According to DFT (r2SCAN), cubic Si5Ge3 in P-43m has a lowest optical phonon at the zone centre (negative if imaginary) of 108.8 cm⁻¹.
At the DFT (PBEsol) level, hcp titanium (+2.4% equibiaxial strain in (0001), other strain components zero) (remark: without LO-TO splitting) shows a highest zone-center phonon frequency of 185 cm⁻¹.
According to rigid-ion Morse (force field), orthorhombic ZnMgO2 in Cmmm (+1.6% equibiaxial strain in (001), other strain components zero) (remark: without LO-TO splitting) has a highest zone-center phonon frequency of 677 cm⁻¹.
At the DFT (PBE) level, Ge3Si in R3m (-2.4% biaxial strain in the (11-20) plane) shows a volume of 22.2 Å³ per atom.
At the PBE+D3(BJ) level, wurtzite zinc selenide shows a bulk modulus of 64 GPa. As measured, ZnSe (zincblende, F-43m) has a bulk modulus of 62 GPa (ultrasonic).
According to PET-OMAD-S (machine-learned potential), C15 PbAu2 (-0.8% biaxial strain parallel to (001)) (remark: without LO-TO splitting) has a highest zone-center phonon frequency of 178 cm⁻¹.
At the DFT (PBE) level, tetragonal Na2KSbI6 in P4/m shows a volume of 47.4 Å³ per atom.
At the DFT (PBEsol) level, tetragonal scandium tantalate in P-4m2 (pressurized to 4.5 GPa) shows a volume of 10.2 Å³ per atom.
According to BLYP, NiO in R-3m (+3% biaxial strain in the (0001) plane) has a largest spin moment on one atom of 1.344 μB. Experiment gives unstrained NiO (rhombohedral, R-3m) an ordered moment of 2 μB (for Ni, neutron diffraction).
At the DFT (r2SCAN) level, a nanosheet of MoReS4 shows an ionization potential of 4.91 eV.
According to DFT (PBEsol), GaAlN2 in P3m1 has a lattice constant a of 3.147 Å, a lattice constant c of 15.28 Å, a density of 4.743 g/cm³, a mean distance to the nearest neighbour of 1.910 Å, a shortest distance from Ga to its first shell of neighbours of 1.929 Å and a longest distance from Ga to its first shell of neighbours of 1.962 Å.
According to vdW-DF-cx, monoclinic Al4GaInN6 in Cm (+0.8% biaxial strain parallel to (100)) has a calculated smallest direct gap of 2.564 eV.